K2PdTe (space group #63) by DFT-HSE06 → volume 32 Å³ per atom
MgRu2Zn (space group #139) by DFT-r2SCAN → volume 15 Å³ per atom
Ge2Si2OS7 (space group #88) by DFT-r2SCAN → volume 24 Å³ per atom
WOs2Zn (space group #225) by DFT-HSE06 → volume 14 Å³ per atom
Dy2CdGe2 (space group #127) by DFT-PBEsol → volume 21 Å³ per atom
Cu3Si (space group P63/mmc) by DFT-r2SCAN → volume 12 Å³ per atom
Tl2AgVO4 (space group #15) by r2SCAN+U → volume 20 Å³ per atom
Se8S (space group #5) by r2SCAN+rVV10 → volume 27 Å³ per atom